DFT results

formula & space group & theory & result \\
\hline
MgPtGa & P63/mmc & r2SCAN & bare intraband plasma frequency ħω_p 7.37 eV; minimum unscreened plasma energy over polarizations 6.82 eV; lowest-energy plasmon 15.19 eV; plasmonic quality factor −ε_1/ε_2 at 633 nm 1.5; solar absorptance α_s (opaque) 25 %; visible transmittance T_vis at a film thickness of 10 nm 38 % \\
AgSn2Se3S & R-3m & r2SCAN+rVV10 & bare intraband plasma frequency ħω_p 3.05 eV; minimum unscreened plasma energy over polarizations 2.97 eV; lowest-energy plasmon 0.96 eV; width of the transparency window above the plasmon 0.46 eV; solar absorptance α_s (opaque) 69 %; visible transmittance T_vis at a film thickness of 10 nm 59 % \\
IrSc3Y3Si2 & P-62m & r2SCAN & bare intraband plasma frequency ħω_p 1.76 eV; minimum unscreened plasma energy over polarizations 1.51 eV; lowest-energy plasmon 14.25 eV; solar absorptance α_s (opaque) 49 %; visible transmittance T_vis at a film thickness of 10 nm 35 %; hyperbolic window width 0.00 eV \\
Pt5SrSi2 & Immm & r2SCAN & bare intraband plasma frequency ħω_p 4.21 eV; minimum unscreened plasma energy over polarizations 3.23 eV; plasmonic quality factor −ε_1/ε_2 at 633 nm 0.16; solar absorptance α_s (opaque) 42 %; visible transmittance T_vis at a film thickness of 10 nm 26 %; absorptive part ε_2 of the interband dielectric function averaged from 800 to 2500 nm 34 \\
SnIr2LaAs & P4/nmm & r2SCAN & bare intraband plasma frequency ħω_p 3.54 eV; minimum unscreened plasma energy over polarizations 2.50 eV; lowest-energy plasmon 16.39 eV; solar absorptance α_s (opaque) 49 %; visible transmittance T_vis at a film thickness of 10 nm 34 %; hyperbolic window width 0.00 eV \\
Ga2Cu3Dy & P6/mmm & r2SCAN & bare intraband plasma frequency ħω_p 5.30 eV; minimum unscreened plasma energy over polarizations 5.00 eV; lowest-energy plasmon 14.81 eV; plasmonic quality factor −ε_1/ε_2 at 633 nm 0.31; solar absorptance α_s (opaque) 38 %; visible transmittance T_vis at a film thickness of 10 nm 33 % \\
Ru3TiSc2 & P4/mmm & r2SCAN & bare intraband plasma frequency ħω_p 6.33 eV; minimum unscreened plasma energy over polarizations 6.10 eV; lowest-energy plasmon 11.15 eV; solar absorptance α_s (opaque) 42 %; visible transmittance T_vis at a film thickness of 10 nm 21 %; hyperbolic window width 0.00 eV \\
Pd2Ag4Au5 & C2/m & r2SCAN & bare intraband plasma frequency ħω_p 6.48 eV; minimum unscreened plasma energy over polarizations 5.34 eV; plasmonic quality factor −ε_1/ε_2 at 633 nm 0.90; solar absorptance α_s (opaque) 29 %; visible transmittance T_vis at a film thickness of 10 nm 36 %; hyperbolic window width 0.00 eV \\